Relaxed structures from a DFT study of an As dangling bond (backed by two Ga and one As) near the interface of Al2O3 on As-terminated GaAs(001)

They can include metastable forms and reference structures, such as a clean host or a free molecule. Learned potentials proposed many of the starting structures, and made any amorphous part.

A reaction's end (Al56As56Ga48H6NO78, net moment 1 μB), relaxed in r2SCAN:
245
Lattice="11.3358 0 0 0 11.3358 0 -0.0883 -0.3394 31.3893" pbc="T T T"
As 9.843 3.684 0.064
As 3.571 3.534 0.253
As 1.166 6.609 0.289
As 7.497 7.285 0.346
As 0.813 0.358 0.387
H 0.082 5.521 0.386
As 10.266 9.98 0.6
As 4.686 10.003 0.838
As 6.281 0.415 1.228
Ga 8.514 5.269 1.43
Ga 11.156 2.468 1.644
Ga 2.639 5.243 1.71
Ga 5.24 2.636 1.795
Ga 11.324 8.017 1.861
Ga 5.826 8.066 1.932
Ga 2.632 10.945 1.948
Ga 8.445 10.855 2.14
As 7.005 3.903 3.006
As 4.169 6.66 3.109
As 1.273 3.808 3.191
As 9.787 6.624 3.163
As 4.014 1.104 3.347
As 9.854 1.113 3.283
As 1.344 9.432 3.327
As 7.061 9.429 3.524
Ga 5.595 5.258 4.535
Ga 8.351 2.524 4.593
Ga 11.218 5.239 4.595
Ga 2.631 2.509 4.749
Ga 2.812 8.023 4.663
Ga 11.248 10.936 4.67
Ga 5.539 10.98 4.705
Ga 8.497 7.963 4.775
As 6.995 1.072 6.05
As 4.174 3.895 6.043
As 1.336 6.633 6.037
As 1.293 1.008 6.124
As 9.794 3.872 6.058
As 6.968 6.611 6.093
As 4.152 9.511 6.084
As 9.866 9.501 6.094
Ga 11.202 2.439 7.492
Ga 5.572 2.472 7.468
Ga 8.402 5.248 7.519
Ga 2.757 5.275 7.493
Ga 5.591 8.104 7.483
Ga 11.299 8.084 7.472
Ga 2.742 10.931 7.515
Ga 8.416 10.948 7.463
As 4.181 1.04 8.886
As 9.815 1.017 8.914
As 1.324 3.845 8.889
As 6.985 3.845 8.923
As 4.167 6.709 8.906
As 9.845 6.696 8.879
As 1.34 9.495 8.913
As 7.01 9.53 8.887
Ga 2.758 2.445 10.312
Ga 8.406 2.439 10.334
Ga 5.596 5.306 10.315
Ga 11.245 5.274 10.3
Ga 2.761 8.111 10.344
Ga 8.438 8.111 10.304
Ga 11.244 10.909 10.308
Ga 5.614 10.977 10.305
As 1.343 0.991 11.688
As 4.179 3.901 11.712
As 9.792 3.905 11.723
As 1.336 6.664 11.729
As 7.037 6.698 11.741
As 9.82 9.516 11.749
As 4.192 9.568 11.705
As 7.033 1.023 11.768
Ga 11.212 2.416 13.017
Ga 5.644 2.534 13.112
Ga 11.222 8.049 13.125
Ga 5.642 8.183 13.09
Ga 2.759 5.276 13.174
Ga 8.449 10.943 13.224
Ga 2.791 10.97 13.152
Ga 8.408 5.296 13.25
As 1.318 3.734 14.441
As 9.914 1.062 14.544
As 4.22 1.157 14.488
As 4.249 6.779 14.508
As 1.343 9.459 14.471
As 6.998 9.507 14.623
As 6.995 3.859 14.689
As 9.87 6.692 14.674
Ga 11.196 5.004 15.914
Ga 2.797 8.15 15.933
Ga 0.078 10.95 15.905
Ga 5.63 11.107 15.906
Ga 2.765 2.469 15.992
Ga 5.454 5.283 16.03
Ga 8.503 2.408 16.083
Ga 8.508 8.196 16.123
As 1.886 6.034 17.02
As 9.541 10.126 17.137
As 3.677 10.177 17.157
As 1.823 0.589 17.397
As 3.669 4.313 17.442
As 7.015 1.002 17.539
As 10.093 3.563 17.509
As 7.028 6.671 17.496
H 5.918 2.088 17.716
H 1.394 6.255 18.439
Al 8.694 5.218 18.582
Al 10.058 9.859 19.398
Al 4.267 10.275 19.494
O 9.755 6.132 19.654
Al 6.423 7.409 19.714
O 10.933 8.348 19.932
O 5.1 8.75 20.006
O 5.328 0.304 20.084
O 8.434 10.165 20.115
O 2.759 2.012 20.243
O 8.193 4.377 20.16
O 2.271 7.517 20.202
O 2.603 10.334 20.167
Al 7.288 0.156 20.271
Al 1.505 0.594 20.377
O 5.504 3.268 20.412
O 5.16 6.273 20.441
Al 1.225 9.092 20.368
O 0.087 10.672 20.39
O 8.274 1.635 20.54
Al 4.471 1.815 20.565
O 0.287 1.988 20.58
O 0.383 4.655 20.588
Al 1.577 5.936 20.747
Al 3.973 7.567 20.688
Al 7.265 3.097 20.819
O 2.874 4.71 20.779
O 7.78 7.773 20.768
Al 1.565 3.295 20.908
Al 9.916 4.784 20.896
Al 9.624 7.444 20.887
Al 4.62 4.717 21.128
Al 10.009 1.693 21.257
Al 7.906 9.273 21.838
O 9.722 3.299 22.042
O 9.781 6.088 22.139
O 9.64 8.93 22.123
O 1.098 9.072 22.142
O 7.229 10.957 22.107
O 1.804 0.645 22.251
O 4.445 1.71 22.337
Al 10.971 10.152 22.344
O 3.8 7.733 22.421
O 10.165 0.43 22.462
O 1.359 6.39 22.472
O 7.036 2.928 22.597
O 1.532 3.478 22.848
O 4.877 4.547 22.843
O 4.169 10.259 22.935
Al 3.432 0.406 22.992
Al 2.106 7.93 22.993
O 6.714 8.556 23.138
Al 4.97 8.829 23.246
Al 8.607 3.097 23.405
Al 1.396 1.837 23.531
Al 5.475 2.619 23.457
Al 7.546 0.261 23.739
Al 1.351 5.087 23.671
Al 9.581 5.976 23.862
O 11.257 10.373 24.139
O 8.68 1.582 24.213
O 8.541 4.556 24.341
O 6.066 0.965 24.407
O 8.788 7.426 24.429
Al 10.101 0.449 24.478
O 2.781 1.152 24.465
O -0.003 1.877 24.538
O 8.695 10.451 24.541
Al 4.633 5.08 24.577
O 11.138 5.404 24.618
O 2.794 5.638 24.56
O 2.098 8.493 24.648
Al 6.768 7.708 24.789
O 4.943 3.335 24.946
O 4.961 8.275 24.92
O 6.32 5.979 24.969
Al 9.157 8.923 25.304
Al 0.828 9.556 25.346
Al 7.545 4.967 25.796
Al 3.525 9.049 25.797
O 4.331 10.622 25.979
Al 5.678 0.414 26.062
Al 2.912 0.58 26.155
O 7.61 8.565 26.238
O 10.775 8.784 26.239
Al 0.029 2.041 26.317
Al 2.77 6.076 26.348
O 1.983 10.368 26.329
O 10.411 0.535 26.404
O 4.187 5.085 26.466
Al 10.848 5.163 26.452
O 9.029 5.684 26.595
Al 4.743 3.415 26.735
O 4.461 1.545 26.841
O 1.736 1.893 26.767
O 10.639 3.501 26.928
O 6.585 3.939 26.893
O 1.171 5.641 26.924
O 3.203 7.722 26.954
O 7.017 0.169 27.069
Al 7.762 8.385 27.955
Al 11.18 8.658 28.038
Al 10.493 0.284 28.152
O 3.587 3.221 28.361
Al 8.87 5.722 28.385
Al 1.813 2.435 28.502
O 7.405 6.748 28.473
O 10.587 5.523 28.631
O 9.495 8.392 28.58
O 0.309 10.305 28.582
O 11.24 1.789 28.677
Al 6.758 3.776 28.669
O 1.088 7.623 28.656
Al 7.091 0.008 28.784
Al 4.443 1.434 28.75
Al 2.991 7.746 28.75
O 9.061 -0.267 28.908
O 5.945 2.308 28.948
O 8.456 4.1 28.892
Al 1.082 5.761 28.854
Al 10.602 3.561 28.991
O 5.236 -0.168 29.142
O 2.675 0.912 29.051
O 1.079 3.931 29.12
O 2.922 5.94 29.068
O 7.239 9.487 29.25
O 4.851 7.886 29.299
O 5.588 4.999 29.351
O 2.947 9.476 29.37
Al 3.878 4.509 29.605
Al 1.764 10.781 29.551
Al 6.09 6.657 29.736
Al 4.708 9.619 29.811
Al 8.984 9.58 29.885
H 8.292 1.855 30.082
N 7.625 1.11 30.33
H 6.854 1.597 30.777
H 8.143 0.639 31.068

A reaction's end (Al56As56Ga48H6NO78, net moment 1 μB), relaxed in r2SCAN:
245
Lattice="11.3358 0 0 0 11.3358 0 -0.0883 -0.3394 31.3893" pbc="T T T"
As 10.143 3.942 0.175
As 3.714 3.534 0.271
As 1.117 6.506 0.29
As 7.499 7.277 0.302
As 1.049 0.453 0.439
As 6.624 0.447 0.499
As 10.238 10.026 0.538
As 4.871 10.097 0.722
H 0.105 5.467 0.782
H 8.658 2.02 0.905
Ga 5.496 2.448 1.637
Ga 8.504 5.432 1.6
Ga 0.146 2.448 1.7
Ga 2.807 5.279 1.692
Ga 11.329 8.153 1.757
Ga 5.898 8.182 1.886
Ga 2.868 11.038 1.888
Ga 8.456 10.933 1.99
As 7.082 3.883 2.981
As 4.269 6.746 3.073
As 9.931 1.162 3.199
As 1.436 3.897 3.212
As 9.904 6.736 3.179
As 1.483 9.491 3.205
As 4.221 1.151 3.299
As 7.153 9.531 3.459
Ga 5.681 5.308 4.485
Ga 8.481 2.563 4.573
Ga 11.313 5.299 4.595
Ga 2.878 8.09 4.619
Ga 0.034 10.979 4.564
Ga 2.81 2.528 4.699
Ga 8.567 8.081 4.747
Ga 5.655 11.027 4.682
As 1.4 1.054 6.047
As 7.108 1.117 6.032
As 4.286 3.949 6.021
As 9.892 3.922 6.041
As 1.432 6.695 6.018
As 7.061 6.67 6.038
As 4.239 9.561 6.045
As 9.981 9.582 6.048
Ga 5.678 2.516 7.445
Ga 11.31 2.472 7.447
Ga 0.045 8.143 7.442
Ga 5.668 8.145 7.443
Ga 8.522 11.001 7.44
Ga 2.85 5.321 7.466
Ga 8.483 5.304 7.483
Ga 2.823 10.976 7.471
As 9.923 6.747 8.849
As 7.096 9.57 8.849
As 4.261 1.085 8.851
As 9.914 1.067 8.89
As 1.411 3.886 8.858
As 7.074 3.898 8.901
As 4.251 6.754 8.883
As 1.421 9.547 8.887
Ga 2.835 2.48 10.287
Ga 8.489 2.48 10.309
Ga -0.018 5.31 10.267
Ga 5.67 5.343 10.297
Ga 8.506 8.149 10.279
Ga 2.832 8.152 10.319
Ga -0.015 10.948 10.29
Ga 5.688 11.011 10.269
As 1.414 1.03 11.672
As 7.102 1.06 11.739
As 4.247 3.935 11.694
As 9.865 3.944 11.706
As 1.399 6.701 11.704
As 7.105 6.736 11.725
As 4.261 9.607 11.682
As 9.884 9.554 11.728
Ga 11.27 2.443 13.004
Ga 5.703 2.558 13.094
Ga 11.274 8.076 13.105
Ga 5.698 8.212 13.072
Ga 2.852 10.999 13.134
Ga 2.813 5.304 13.152
Ga 8.466 5.325 13.235
Ga 8.502 10.971 13.204
As 1.368 3.765 14.43
As 9.961 1.087 14.532
As 4.274 1.184 14.477
As 4.297 6.808 14.489
As 1.391 9.488 14.451
As 7.045 9.538 14.612
As 7.047 3.885 14.674
As 9.918 6.724 14.666
Ga 11.236 5.029 15.904
Ga 2.836 8.171 15.913
Ga 0.119 10.971 15.894
Ga 5.667 11.128 15.904
Ga 2.808 2.488 15.979
Ga 5.493 5.305 16.011
Ga 8.541 2.425 16.076
Ga 8.543 8.221 16.118
As 1.929 6.054 17.009
As 9.584 10.145 17.139
As 3.703 10.195 17.15
As 1.856 0.611 17.387
As 3.712 4.334 17.431
As 7.042 1.021 17.544
As 10.125 3.588 17.502
As 7.042 6.691 17.496
H 5.944 2.108 17.715
H 1.446 6.276 18.429
Al 8.687 5.208 18.578
Al 10.027 9.846 19.41
Al 4.229 10.262 19.499
O 9.724 6.114 19.678
Al 6.381 7.394 19.715
O 10.887 8.332 19.959
O 5.056 8.735 20.021
O 5.296 0.289 20.092
O 8.171 4.337 20.146
O 8.398 10.136 20.12
O 2.223 7.499 20.231
O 2.563 10.315 20.182
Al 7.255 0.13 20.275
O 2.712 1.986 20.275
Al 1.465 0.569 20.42
O 5.462 3.245 20.421
O 5.112 6.259 20.441
Al 1.178 9.077 20.395
O 0.049 10.656 20.414
O 8.242 1.603 20.567
Al 4.428 1.791 20.579
O 0.244 1.961 20.61
O 0.339 4.63 20.617
Al 3.929 7.555 20.706
Al 7.229 3.07 20.812
O 2.824 4.683 20.801
Al 1.53 5.914 20.768
O 7.729 7.747 20.787
Al 1.517 3.267 20.939
Al 9.872 4.757 20.911
Al 9.577 7.423 20.905
Al 4.576 4.699 21.122
Al 9.97 1.658 21.288
Al 7.855 9.24 21.856
O 9.682 3.271 22.065
O 9.588 8.902 22.149
O 7.186 10.924 22.116
O 9.723 6.059 22.156
O 1.05 9.058 22.172
O 1.753 0.619 22.296
O 4.391 1.692 22.352
O 3.75 7.718 22.442
Al 10.917 10.118 22.393
O 10.132 0.401 22.505
O 1.307 6.371 22.492
O 6.992 2.907 22.594
O 4.832 4.545 22.839
O 1.459 3.441 22.89
Al 3.385 0.394 23.032
Al 2.054 7.911 23.02
O 4.121 10.245 22.972
O 6.663 8.525 23.165
Al 4.92 8.81 23.27
Al 8.556 3.064 23.413
Al 5.437 2.596 23.453
Al 1.325 1.799 23.583
Al 7.492 0.228 23.749
Al 1.292 5.063 23.684
Al 9.52 5.947 23.875
O 8.622 1.552 24.231
O 11.171 10.31 24.204
O 6.008 0.944 24.397
O 8.479 4.521 24.352
Al 10.024 0.403 24.54
O 2.731 1.142 24.508
O 8.748 7.395 24.462
O -0.054 1.788 24.626
Al 4.579 5.071 24.565
O 11.081 5.381 24.631
O 2.739 5.615 24.571
O 8.626 10.419 24.57
O 2.036 8.471 24.678
Al 6.716 7.678 24.818
O 4.919 3.334 24.936
O 4.904 8.247 24.943
O 6.264 5.943 25.005
Al 9.106 8.894 25.347
Al 0.757 9.506 25.416
Al 7.481 4.906 25.809
Al 3.465 9.027 25.816
Al 5.627 0.378 26.048
O 4.257 10.61 25.979
Al 2.854 0.552 26.196
O 7.548 8.523 26.254
O 10.707 8.752 26.322
Al -0.047 1.967 26.409
Al 2.71 6.056 26.356
O 1.912 10.348 26.378
O 10.269 0.502 26.52
O 4.126 5.057 26.476
Al 10.804 5.152 26.453
O 8.961 5.604 26.617
Al 4.699 3.401 26.706
O 4.454 1.545 26.847
O 1.681 1.877 26.817
O 10.607 3.487 26.938
O 6.548 3.834 26.927
O 1.113 5.644 26.948
O 6.981 0.108 27.027
O 3.136 7.696 26.967
Al 7.685 8.403 27.98
Al 11.073 8.71 28.16
Al 10.28 0.294 28.299
O 3.694 3.175 28.413
Al 8.803 5.643 28.399
Al 1.795 2.41 28.537
O 7.402 6.729 28.491
O 10.527 5.51 28.64
O 9.353 8.645 28.635
O 11.105 1.795 28.727
Al 6.786 3.587 28.685
O 1.004 7.629 28.71
O 0.191 10.368 28.688
Al 6.885 0.13 28.762
Al 4.426 1.414 28.763
Al 2.94 7.724 28.761
Al 10.571 3.564 28.907
O 8.477 3.985 28.93
Al 1.027 5.761 28.899
O 5.08 -0.225 28.993
O 2.651 0.907 29.027
O 6.201 1.974 29.037
O 1.054 3.909 29.084
O 2.879 5.913 29.093
O 8.766 0.024 29.203
O 7.011 9.505 29.19
O 5.638 4.862 29.333
O 4.811 7.776 29.268
O 2.924 9.439 29.367
Al 3.888 4.506 29.638
Al 1.758 10.778 29.578
Al 6.068 6.563 29.728
Al 4.755 9.537 29.727
Al 8.651 9.694 30.058
H 8.91 1.41 30.699
H 7.746 2.492 31.132
N 8.666 2.134 31.382

A reaction's end (Al56As56Ga48H6NO78, net moment 1 μB), relaxed in r2SCAN:
245
Lattice="11.3358 0 0 0 11.3358 0 -0.0883 -0.3394 31.3893" pbc="T T T"
N 8.564 2.462 0.054
As 9.945 3.776 0.161
As 3.651 3.551 0.271
As 1.108 6.537 0.279
As 7.493 7.268 0.32
As 1.088 0.512 0.42
As 10.259 10.057 0.504
H 0.068 5.505 0.664
As 4.851 10.112 0.742
As 6.541 0.543 0.928
Ga 8.519 5.399 1.575
Ga 0.031 2.455 1.691
Ga 2.745 5.304 1.702
Ga 5.373 2.643 1.762
Ga 11.315 8.16 1.751
Ga 5.89 8.176 1.897
Ga 2.835 11.055 1.903
Ga 8.567 10.903 2.04
As 7.074 3.933 3.029
As 4.245 6.751 3.081
As 9.935 1.158 3.249
As 1.387 3.883 3.199
As 9.889 6.735 3.17
As 1.454 9.506 3.216
As 4.176 1.164 3.341
As 7.15 9.533 3.466
Ga 5.662 5.333 4.515
Ga 8.455 2.558 4.59
Ga 11.296 5.303 4.591
Ga 2.855 8.098 4.619
Ga 0.02 10.986 4.602
Ga 2.757 2.547 4.726
Ga 5.645 11.032 4.702
Ga 8.559 8.072 4.754
As 9.873 3.929 6.046
As 4.259 3.959 6.032
As 1.413 6.698 6.022
As 1.38 1.059 6.082
As 7.09 1.12 6.053
As 7.045 6.685 6.061
As 4.22 9.565 6.052
As 9.965 9.575 6.065
Ga 5.652 2.524 7.456
Ga 11.285 2.482 7.464
Ga 2.828 5.329 7.478
Ga 8.468 5.307 7.494
Ga 0.029 8.139 7.455
Ga 5.651 8.157 7.459
Ga 2.814 10.981 7.488
Ga 8.508 10.998 7.455
As 4.248 1.089 8.867
As 9.896 1.069 8.904
As 1.393 3.892 8.87
As 7.057 3.901 8.909
As 9.91 6.747 8.862
As 4.234 6.759 8.893
As 1.408 9.547 8.896
As 7.08 9.576 8.865
Ga 2.819 2.485 10.297
Ga 8.471 2.483 10.319
Ga 5.655 5.348 10.304
Ga 11.303 5.312 10.281
Ga 2.818 8.155 10.329
Ga 8.493 8.15 10.289
Ga -0.027 10.95 10.297
Ga 5.676 11.017 10.284
As 1.402 1.031 11.679
As 4.236 3.938 11.702
As 9.851 3.944 11.715
As 1.389 6.702 11.714
As 7.093 6.737 11.733
As 4.249 9.609 11.692
As 9.874 9.555 11.735
As 7.09 1.063 11.752
Ga 11.259 2.444 13.011
Ga 5.691 2.561 13.103
Ga 11.264 8.078 13.111
Ga 5.688 8.214 13.078
Ga 2.841 11.002 13.141
Ga 2.804 5.306 13.16
Ga 8.455 5.326 13.242
Ga 8.494 10.973 13.211
As 1.361 3.764 14.436
As 9.954 1.087 14.538
As 4.264 1.186 14.485
As 4.29 6.808 14.496
As 1.384 9.488 14.456
As 7.037 9.538 14.616
As 7.038 3.885 14.682
As 9.91 6.723 14.67
Ga 11.23 5.029 15.907
Ga 2.83 8.172 15.916
Ga 0.114 10.971 15.897
Ga 5.66 11.128 15.906
Ga 2.799 2.49 15.989
Ga 5.487 5.305 16.018
Ga 8.536 2.426 16.08
Ga 8.538 8.221 16.119
As 1.921 6.057 17.012
As 9.58 10.143 17.139
As 3.7 10.194 17.152
As 1.849 0.608 17.394
As 3.703 4.338 17.438
As 7.039 1.018 17.545
As 10.125 3.584 17.503
As 7.045 6.687 17.497
H 5.941 2.103 17.721
H 1.435 6.285 18.43
Al 8.694 5.208 18.577
Al 10.036 9.839 19.405
Al 4.237 10.258 19.497
O 9.734 6.112 19.677
Al 6.393 7.391 19.715
O 10.9 8.327 19.953
O 5.066 8.732 20.018
O 5.302 0.287 20.089
O 8.179 4.339 20.144
O 8.406 10.131 20.114
O 2.234 7.495 20.23
O 2.571 10.31 20.176
Al 7.264 0.126 20.267
O 2.718 1.986 20.259
Al 1.472 0.568 20.403
O 5.47 3.244 20.412
O 5.124 6.255 20.444
Al 1.189 9.073 20.39
O 0.056 10.652 20.411
O 8.25 1.601 20.557
Al 4.434 1.791 20.566
O 0.252 1.959 20.602
O 0.35 4.628 20.613
Al 3.94 7.551 20.702
Al 7.237 3.067 20.802
O 2.835 4.681 20.8
Al 1.541 5.911 20.769
O 7.743 7.742 20.785
Al 1.527 3.265 20.931
Al 9.883 4.755 20.909
Al 9.591 7.419 20.905
Al 4.586 4.695 21.118
Al 9.978 1.657 21.278
Al 7.869 9.239 21.848
O 9.691 3.268 22.059
O 9.602 8.901 22.142
O 7.198 10.92 22.106
O 9.739 6.055 22.157
O 1.061 9.054 22.167
O 1.762 0.617 22.281
O 4.386 1.701 22.339
O 3.762 7.714 22.438
Al 10.93 10.121 22.381
O 10.137 0.402 22.495
O 1.322 6.366 22.495
O 7.002 2.911 22.582
O 4.842 4.531 22.838
O 1.472 3.44 22.882
O 4.137 10.245 22.95
Al 3.395 0.392 23.019
Al 2.067 7.909 23.014
O 6.677 8.524 23.157
Al 4.934 8.81 23.26
Al 5.437 2.614 23.43
Al 8.563 3.061 23.406
Al 1.333 1.795 23.567
Al 7.501 0.224 23.738
Al 1.308 5.057 23.687
Al 9.537 5.939 23.878
O 8.625 1.548 24.225
O 11.193 10.323 24.19
O 6.001 0.942 24.35
O 8.495 4.514 24.352
Al 10.033 0.403 24.523
O 2.73 1.131 24.498
O 8.756 7.39 24.451
O -0.051 1.796 24.606
Al 4.595 5.064 24.57
O 11.097 5.372 24.636
O 2.755 5.608 24.576
O 8.643 10.412 24.554
O 2.051 8.476 24.672
Al 6.732 7.668 24.805
O 4.939 3.327 24.934
O 4.92 8.241 24.932
O 6.28 5.935 25.001
Al 9.114 8.888 25.337
Al 0.769 9.513 25.402
Al 7.499 4.899 25.811
Al 3.479 9.005 25.804
O 4.24 10.599 25.95
Al 5.602 0.37 25.982
Al 2.842 0.547 26.19
O 7.56 8.509 26.249
O 10.721 8.75 26.301
Al -0.037 1.977 26.383
Al 2.729 6.04 26.367
O 1.899 10.349 26.392
O 10.287 0.51 26.512
O 4.149 5.049 26.477
Al 10.822 5.139 26.464
O 8.981 5.612 26.608
Al 4.722 3.392 26.709
O 4.46 1.527 26.823
O 1.685 1.88 26.809
O 6.982 0.059 26.909
O 6.567 3.827 26.929
O 10.615 3.477 26.952
O 1.133 5.625 26.953
O 3.162 7.686 26.965
Al 7.695 8.377 27.972
Al 11.103 8.696 28.132
Al 10.311 0.296 28.287
O 3.747 3.156 28.411
Al 8.825 5.644 28.389
O 7.412 6.714 28.495
Al 6.924 0.108 28.625
Al 1.744 2.368 28.551
O 10.546 5.512 28.646
O 9.379 8.603 28.606
Al 4.445 1.397 28.728
O 11.153 1.781 28.738
Al 6.822 3.561 28.688
O 1.033 7.624 28.692
O 0.199 10.351 28.69
Al 2.962 7.714 28.761
O 8.506 3.986 28.893
Al 1.047 5.749 28.905
O 5.13 -0.238 28.988
O 2.672 0.885 29
O 6.244 1.927 28.975
Al 10.56 3.555 28.961
O 8.769 -0.006 29.126
O 1.063 3.898 29.11
O 2.906 5.9 29.077
O 7.05 9.507 29.183
O 4.836 7.772 29.285
O 5.67 4.835 29.352
O 2.949 9.431 29.376
Al 3.911 4.491 29.626
Al 1.773 10.766 29.579
Al 6.087 6.542 29.744
Al 4.776 9.534 29.734
Al 8.722 9.672 29.995
H 8.685 1.504 30.665
H 6.754 0.298 30.838
H 7.611 2.598 31.203

A reaction's end (Al56As56Ga48H6NO78, net moment 1 μB), relaxed in r2SCAN:
245
Lattice="11.3358 0 0 0 11.3358 0 -0.0883 -0.3394 31.3893" pbc="T T T"
N 8.429 2.102 0.042
As 10.365 4.211 0.217
As 3.653 3.537 0.286
As 1.409 6.781 0.291
As 7.503 7.349 0.306
As 0.847 0.387 0.397
As 6.66 0.519 0.44
H 0.146 5.344 0.389
As 10.29 10.031 0.601
As 4.801 10.118 0.748
H 8.559 2.569 0.931
Ga 5.479 2.456 1.6
Ga 8.556 5.472 1.565
Ga 0.038 2.524 1.735
Ga 2.796 5.319 1.71
Ga 0.088 8.117 1.823
Ga 5.843 8.219 1.876
Ga 2.776 10.973 1.883
Ga 8.413 11.016 2.001
As 7.07 3.929 2.941
As 4.277 6.752 3.102
As 4.158 1.154 3.245
As 9.903 1.187 3.229
As 1.424 3.916 3.222
As 9.905 6.762 3.191
As 1.446 9.517 3.295
As 7.136 9.557 3.438
Ga 5.694 5.327 4.494
Ga 8.441 2.611 4.563
Ga 11.304 5.314 4.606
Ga 2.89 8.099 4.643
Ga 0.002 11.026 4.615
Ga 5.618 11.053 4.645
Ga 2.813 2.552 4.69
Ga 8.56 8.124 4.738
As 7.072 1.143 6.011
As 9.873 3.942 6.044
As 4.285 3.968 6.02
As 1.421 6.713 6.027
As 7.067 6.699 6.039
As 1.4 1.093 6.06
As 4.239 9.588 6.051
As 9.957 9.609 6.069
Ga 5.662 2.534 7.447
Ga 0.031 8.161 7.449
Ga 5.665 8.166 7.444
Ga 8.488 11.031 7.437
Ga 11.296 2.499 7.452
Ga 2.841 5.334 7.466
Ga 8.475 5.329 7.489
Ga 2.814 10.998 7.475
As 4.25 1.103 8.857
As 9.894 1.089 8.886
As 1.399 3.907 8.862
As 7.062 3.916 8.899
As 4.242 6.771 8.88
As 9.915 6.765 8.857
As 1.411 9.566 8.887
As 7.081 9.593 8.854
Ga 2.821 2.496 10.289
Ga 8.475 2.5 10.31
Ga -0.027 5.327 10.275
Ga 5.657 5.359 10.295
Ga 2.822 8.167 10.318
Ga 8.494 8.169 10.28
Ga 5.673 11.028 10.276
Ga 11.304 10.966 10.285
As 1.399 1.044 11.669
As 7.092 1.075 11.741
As 4.236 3.95 11.694
As 9.854 3.959 11.708
As 1.392 6.717 11.707
As 7.093 6.751 11.722
As 4.248 9.62 11.685
As 9.874 9.569 11.727
Ga 11.257 2.454 13.006
Ga 5.69 2.571 13.095
Ga 11.263 8.091 13.105
Ga 5.687 8.224 13.072
Ga 2.836 11.012 13.133
Ga 2.804 5.317 13.154
Ga 8.453 5.339 13.234
Ga 8.492 10.983 13.205
As 1.359 3.774 14.43
As 9.951 1.095 14.534
As 4.261 1.195 14.477
As 4.29 6.818 14.49
As 1.38 9.5 14.452
As 7.035 9.547 14.612
As 7.036 3.895 14.673
As 9.907 6.735 14.664
Ga 11.224 5.037 15.901
Ga 2.828 8.181 15.911
Ga 0.109 10.979 15.898
Ga 5.657 11.138 15.901
Ga 2.796 2.498 15.983
Ga 5.484 5.313 16.013
Ga 8.529 2.432 16.073
Ga 8.533 8.229 16.119
As 1.916 6.066 17.003
As 9.576 10.149 17.142
As 3.698 10.2 17.149
As 1.848 0.615 17.391
As 3.699 4.345 17.432
As 7.032 1.027 17.542
As 10.121 3.587 17.495
As 7.039 6.688 17.498
H 5.933 2.113 17.712
H 1.432 6.296 18.421
Al 8.681 5.198 18.577
Al 10.021 9.832 19.41
Al 4.225 10.245 19.498
O 9.718 6.1 19.68
Al 6.376 7.378 19.719
O 10.88 8.317 19.957
O 5.048 8.715 20.018
O 5.295 0.27 20.094
O 8.166 4.32 20.143
O 8.391 10.117 20.121
O 2.217 7.48 20.233
O 2.557 10.296 20.175
Al 7.251 0.11 20.286
O 2.711 1.971 20.274
Al 1.461 0.554 20.411
O 5.457 3.227 20.423
O 5.11 6.239 20.448
Al 1.173 9.06 20.393
O 0.044 10.64 20.413
O 8.238 1.584 20.564
Al 4.426 1.772 20.582
O 0.241 1.946 20.607
O 0.334 4.614 20.616
Al 3.924 7.534 20.707
Al 7.224 3.051 20.811
O 2.821 4.668 20.803
Al 1.526 5.897 20.774
O 7.724 7.73 20.792
Al 1.514 3.252 20.936
Al 9.866 4.741 20.91
Al 9.572 7.408 20.908
Al 4.572 4.68 21.13
Al 9.966 1.642 21.285
Al 7.851 9.22 21.864
O 9.675 3.254 22.064
O 7.185 10.904 22.122
O 9.712 6.04 22.156
O 9.586 8.885 22.153
O 1.047 9.039 22.17
O 1.751 0.598 22.287
O 4.388 1.665 22.354
O 3.745 7.694 22.443
Al 10.916 10.105 22.389
O 10.126 0.387 22.501
O 1.3 6.352 22.498
O 6.988 2.879 22.592
O 4.826 4.514 22.847
O 1.458 3.423 22.884
Al 3.38 0.366 23.027
Al 2.05 7.892 23.018
O 4.119 10.219 22.955
O 6.66 8.505 23.172
Al 4.917 8.786 23.272
Al 8.549 3.041 23.413
Al 5.436 2.566 23.457
Al 1.323 1.78 23.571
Al 1.287 5.041 23.688
Al 7.49 0.204 23.756
Al 9.503 5.919 23.874
O 8.618 1.53 24.234
O 11.183 10.31 24.196
O 6.004 0.911 24.405
O 8.464 4.494 24.357
Al 10.024 0.388 24.538
O 2.721 1.117 24.502
O 8.732 7.366 24.464
O -0.056 1.783 24.614
Al 4.573 5.035 24.575
O 11.063 5.345 24.623
O 2.734 5.587 24.577
O 8.629 10.396 24.572
O 2.031 8.454 24.676
Al 6.707 7.648 24.826
O 4.929 3.298 24.945
O 4.899 8.217 24.942
O 6.255 5.914 25.014
Al 9.09 8.867 25.347
Al 0.754 9.491 25.407
Al 7.465 4.872 25.821
Al 3.46 8.99 25.817
O 4.244 10.576 25.958
Al 5.617 0.337 26.056
Al 2.847 0.521 26.186
O 7.544 8.494 26.266
O 10.694 8.733 26.301
Al -0.042 1.956 26.392
Al 10.781 5.108 26.442
Al 2.711 6.019 26.37
O 1.9 10.324 26.386
O 10.273 0.497 26.511
O 4.121 5.012 26.475
O 8.948 5.567 26.624
Al 4.693 3.358 26.717
O 4.433 1.498 26.849
O 1.677 1.838 26.829
O 1.096 5.6 26.918
O 6.961 0.06 27.044
O 10.597 3.453 26.955
O 6.535 3.811 26.952
O 3.135 7.664 26.967
Al 7.687 8.375 27.996
Al 11.067 8.675 28.127
Al 10.28 0.29 28.287
O 3.695 3.131 28.418
Al 8.793 5.608 28.407
O 7.392 6.699 28.494
Al 1.756 2.366 28.558
O 10.52 5.487 28.649
O 9.367 8.583 28.648
Al 6.763 3.557 28.715
O 0.992 7.589 28.661
O 0.166 10.333 28.659
Al 6.876 0.083 28.787
Al 4.41 1.369 28.769
O 11.124 1.773 28.753
Al 1.026 5.727 28.829
Al 2.922 7.687 28.767
O 5.057 -0.278 28.996
O 6.173 1.937 29.029
Al 10.56 3.541 28.959
O 8.461 3.955 28.955
O 2.874 5.862 29.012
O 2.622 0.88 29.088
O 1.053 3.894 29.089
O 8.782 -0.023 29.166
O 7.053 9.477 29.221
O 4.787 7.759 29.292
O 5.627 4.847 29.377
O 2.878 9.409 29.352
Al 3.866 4.472 29.629
Al 1.711 10.733 29.562
Al 6.062 6.559 29.739
Al 4.677 9.515 29.774
Al 8.71 9.69 30.027
H 8.154 2.462 30.726
H 9.196 1.282 31.176
